Simulation summary

Task: estimate the r²SCAN+SOC result for the (001) surface of Au2Ag [I4/mmm] (18.4 Å film).
Answer: density of states within about 0.2 eV of the Fermi level 0.281 states/eV per atom

Q: What does GGA-PBEsol give for a (010) film of SrRuSi2 (about 8 Å thick (on the ordered crystal's own axes), with Fe for the outermost Ru)?
A: The density of states within about 0.2 eV of the Fermi level is 0.589 states/eV per atom, the spin polarisation near the Fermi level is -31.30 % and the largest spin moment on one atom is 1.609 μB.

Task: estimate the HSE result for Ba₂ZnAl (112̄0) [R3m] (4.5 Å thick film) (remark: doubtful).
Answer: density of states within about 0.2 eV of the Fermi level 0.844 states/eV per atom

Task: estimate the r²SCAN result for LaNi₄Ge₂ (101) [I4/mcm] (5.2 Å thick film).
Answer: density of states within about 0.2 eV of the Fermi level 0.726 states/eV per atom

Task: estimate the TASK result for La₃Ag₂Zn (101) [P4/mmm] (10.6 Å thick film) (remark: doubtful).
Answer: density of states within about 0.2 eV of the Fermi level 0.713 states/eV per atom

Task: estimate the HSE result for Hf2TaAu [P4/mmm].
Answer: density of states within about 0.2 eV of the Fermi level 0.667 states/eV per atom and mean Fermi velocity 4.835 10⁵ m/s

Task: estimate the r²SCAN+rVV10 result for RuPt (110) [P4/mmm] (5.7 Å thick film).
Answer: density of states within about 0.2 eV of the Fermi level 1.310 states/eV per atom

Q: What does r²SCAN give for V4MoPt5 [P4/mmm]?
A: The density of states within about 0.2 eV of the Fermi level is 0.665 states/eV per atom.

Task: estimate the r²SCAN result for MgLaSc₂Pd₄ (112̄0) [R3̄m] (6.8 Å thick film).
Answer: density of states within about 0.2 eV of the Fermi level 0.621 states/eV per atom

Q: What does r²SCAN give for Ca₅Ag (101) [P4/mmm] (11.0 Å thick film)?
A: The density of states within about 0.2 eV of the Fermi level is 1.184 states/eV per atom.

Task: estimate the r²SCAN result for the (11-20) surface of HfInSe2 [R3m] (3.6 Å film).
Answer: density of states within about 0.2 eV of the Fermi level 0.399 states/eV per atom

Task: estimate the HSE12s result for the (10-11) surface of MgNi2In4 [R-3m] (7.4 Å film) (remark: doubtful).
Answer: density of states within about 0.2 eV of the Fermi level 0.426 states/eV per atom